Computed values

Task: estimate the transition-state theory on rev-vdW-DF2//r2SCAN+rVV10 result for the reaction Ru(EtCp)2 → C14H17Ru* + H* (by C-H scission; Ru(EtCp)2 = bis(ethylcyclopentadienyl)ruthenium) at a full inhibitor layer of bis(dimethylamino)dimethylsilane (bound by SiMe2(NMe2)2 + H* → SiC4H12N* + C2H7N; 2.0 per nm²), less one molecule per cell, on amorphous MoO3 with 4.1 OH per nm² (a model of molybdenum's native oxide) (1.46 nm² cell, gas at 10 Pa) (remark: not checked against measurements; from a constrained structure, not a true saddle; one patch of a glass that a learned potential made; the adsorbed precursor is ionized, so this holds only at about one per cell; the product can fall back, so it assumes a further step that takes 1 s; with estimated vibrations).
Answer: lg(r_net / s⁻¹) per site, competing pathways excluded, T = 150 °C -12.5, lg(r_net / s⁻¹) per site, competing pathways excluded, T = 250 °C -12.8 and lg(r_net / s⁻¹) per site, competing pathways excluded, T = 350 °C -13.0